Simulation summary

rev-vdW-DF2 predicts that the MoO2Br2* + H* → MoO2Br* + HBr* step on the (110) surface of Mo (remark: this method missed its lab check; only an estimate, as no saddle converged; the top lies below the separated reactants or products) has an activation barrier from the separately adsorbed reactants of 2.07 eV.
optB88-vdW//rev-vdW-DF2 gives the reaction TiF4* + SiI3* → TiF3* + SiFI3* on Si-terminated C49-TiSi2(021) (axes a < c < b) (remark: the same calculation in rev-vdW-DF2 missed its lab check; the surface itself rearranges; an adsorbate has partly split; further bonds break past the saddle) an activation barrier from the separately adsorbed reactants of 0.41 eV.
r2SCAN+rVV10//rev-vdW-DF2 gives the Langmuir–Hinshelwood reaction of NH3* with Br* yielding NH2* and HBr* on N-terminated epsilon-TaN(10-11) (remark: the same calculation in rev-vdW-DF2 missed its lab check; probably too high; only an estimate, as no saddle converged) an activation barrier from the separately adsorbed reactants of 2.18 eV.
RPBE//rev-vdW-DF2 gives the SiCl* + H* → HCl* + Si* step on the Si-terminated (110) facet of Mo3Si (remark: only an estimate, as no saddle converged) an activation barrier from the separately adsorbed reactants of 1.30 eV.
RPBE//rev-vdW-DF2 gives the reaction CH3C(N)CH2O* + O* → CH3C(N)CHO* + OH* on Cu(111) an activation barrier from the separately adsorbed reactants of 0.72 eV.
r2SCAN+rVV10//rev-vdW-DF2 predicts that Mo(OH)* + H* → Mo* + H2O* on an Si-terminated tetragonal-phase MoSi2(112) slab (remark: the same calculation in rev-vdW-DF2 missed its lab check; the saddle is only one stage's, and another may be higher; DFT didn't follow the whole path) has an activation barrier from the separately adsorbed reactants of 1.81 eV.
RPBE//rev-vdW-DF2 predicts that the reaction Al(C2H5)3* + RhCl3* → Al(C2H5)3Cl* + RhCl2* on Al/Rh-terminated RhAl(110) (remark: only an estimate, as no saddle converged) has an activation barrier from the separately adsorbed reactants of 0.71 eV.
RPBE//rev-vdW-DF2 gives the reaction cyclo[C(CC)CCC(CH2)CHCH]* + O* → cyclo[C(CC)CCC(CH)CHCH]* + OH* on Ru(10-15) an activation barrier from the separately adsorbed reactants of 2.32 eV.
optB88-vdW//rev-vdW-DF2 predicts that the reaction AlH3Cl* + Cu* → AlH2Cl* + CuH* on Al-terminated θ-CuAl2(001) (remark: the same calculation in rev-vdW-DF2 missed its lab check; the surface itself rearranges; the saddle has no imaginary mode on a rigid slab) has an activation barrier from the separately adsorbed reactants of 0.27 eV.
r2SCAN+rVV10//rev-vdW-DF2 gives the step H2O* + I* → HI* + OH* on TaSi2(10-12) with Si termination (remark: the same calculation in rev-vdW-DF2 missed its lab check; the surface itself rearranges) an activation barrier from the separately adsorbed reactants of 0.87 eV.
optB88-vdW//rev-vdW-DF2 predicts that the reaction Ir(hfac)(CO)2* + O* → Ir(CF3C(O)CC(CF3)O)(CO)2* + OH* on Ir(111) (hfac: hexafluoroacetylacetonate) (remark: the same calculation in rev-vdW-DF2 missed its lab check) has an activation barrier from the separately adsorbed reactants of 1.59 eV.
r2SCAN+rVV10//rev-vdW-DF2 predicts that the RhCl(PF3)2* + H* → Rh(PF3)2* + HCl* step on the (111) surface of Rh (remark: the same calculation in rev-vdW-DF2 missed its lab check; probably too high; only an estimate, as no saddle converged; the slab's lower magnetic state isn't used) has an activation barrier from the separately adsorbed reactants of 1.77 eV.
rev-vdW-DF2 predicts that the step SiH4* + I* → SiH3* + HI* on NbSi2(10-12) with Si termination (remark: this method missed its lab check; a lower path, on which other bonds change too, may exist) has an activation barrier from the separately adsorbed reactants of 1.63 eV.
optB88-vdW//rev-vdW-DF2 predicts that the reaction of Al(N(CH3)2)2* with TiF4* to form Al(N(CH3)2)2F* and TiF3* on Al-terminated Al3Ti(110) (remark: the same calculation in rev-vdW-DF2 missed its lab check) has an activation barrier from the separately adsorbed reactants of 0.52 eV.
optB88-vdW//rev-vdW-DF2 predicts that the reaction Pt(CH3)3(Cp)* + H* → Pt(CH3)2(Cp)* + CH4* on Si-terminated PtSi(011) (axes b < a < c) (remark: the same calculation in rev-vdW-DF2 missed its lab check) has an activation barrier from the separately adsorbed reactants of 0.98 eV.
RPBE//rev-vdW-DF2 gives the formation of Ti(N(CH3)2)2Cl* and Al(CH3)2Cl* from Ti(N(CH3)2)2Cl2* and Al(CH3)2* on the Al termination of γ-TiAl(110) an activation barrier from the separately adsorbed reactants of 0.71 eV.
r2SCAN+rVV10//rev-vdW-DF2 gives the reaction of adsorbed H2 with adsorbed Cl to give adsorbed HCl and adsorbed H on the Si-terminated (111) surface of NiSi2 (remark: the same calculation in rev-vdW-DF2 missed its lab check) an activation barrier from the separately adsorbed reactants of 1.25 eV.
RPBE//rev-vdW-DF2 gives the reaction between adsorbed Ti(N(CH3)2)(NH) and adsorbed atomic hydrogen giving adsorbed Ti(NH) and HN(CH3)2 on the (100) surface of TiN terminated by nitrogen and titanium (remark: the saddle is only one stage's, and another may be higher; DFT didn't follow the whole path) an activation barrier from the separately adsorbed reactants of 1.20 eV.
r2SCAN+rVV10//rev-vdW-DF2 predicts that the surface reaction MoF2(ads) + H(ads) → MoF(ads) + HF(ads) on Mo/N-terminated β-Mo2N(001) (remark: the same calculation in rev-vdW-DF2 missed its lab check) has an activation barrier from the separately adsorbed reactants of 2.03 eV.
optB88-vdW//rev-vdW-DF2 predicts that the reaction Si3H8* + Br* → SiH3SiH2SiH2* + HBr* on Si-terminated ZrSi2(021) (axes c < a < b) (remark: the same calculation in rev-vdW-DF2 missed its lab check; a pose with a barely broken bond is lower) has an activation barrier from the separately adsorbed reactants of 1.83 eV.
r2SCAN+rVV10//rev-vdW-DF2 predicts that the reaction Ir(C2H4)2(Cp)* + H* → Ir(C2H4)2* + CpH* on Si-terminated IrSi(011) (axes b < a < c) (remark: the same calculation in rev-vdW-DF2 missed its lab check; an adsorbed state has a lower form, perhaps behind a barrier; the path may rise further; only an estimate, as no saddle converged) has an activation barrier from the separately adsorbed reactants of 1.30 eV.
rev-vdW-DF2 gives the SiH4* + Cl* → SiH3* + HCl* step on the (110) surface of W (remark: this method missed its lab check; only an estimate, as no saddle converged) an activation barrier from the separately adsorbed reactants of 2.12 eV.
RPBE//rev-vdW-DF2 gives HCl_ads + O_ads → OH_ads + Cl_ads on nickel-terminated δ-Ni2Si(100) (lattice constants b < a < c) an activation barrier from the separately adsorbed reactants of 0.12 eV.
optB88-vdW//rev-vdW-DF2 gives the reaction Ni(acac)* + O* → Ni* + CH3C(O)2CHC(CH3)O* on Ni(111) (acac: acetylacetonate) (remark: the same calculation in rev-vdW-DF2 missed its lab check; only an estimate, as no saddle converged) an activation barrier from the separately adsorbed reactants of 1.87 eV.
optB88-vdW//rev-vdW-DF2 gives the reaction CH2CO* + O* → CHCO* + OH* on Pt(111) (remark: the same calculation in rev-vdW-DF2 missed its lab check) an activation barrier from the separately adsorbed reactants of 1.29 eV.
r2SCAN+rVV10//rev-vdW-DF2 gives Al(CH3CH(CH2)CH3)2(ad) + CoCl2(ad) → Al(CH3CH(CH2)CH3)2Cl(ad) + CoCl(ad) on CoAl(110) (Al/Co-terminated) (remark: the same calculation in rev-vdW-DF2 missed its lab check; the energy of spin polarization is rev-vdW-DF2's; the program warned about an electronic state; may be too high, as its change with spin is borrowed; the barrier may be too low, as DFT didn't follow the whole path; the slab's lower magnetic state isn't used) an activation barrier from the separately adsorbed reactants of 0.65 eV.
rev-vdW-DF2 gives the reaction NH3* + O* → NH2* + OH* on Ni/Si-terminated NiSi(010) (axes b < a < c) (remark: this method missed its lab check) an activation barrier from the separately adsorbed reactants of 0.49 eV.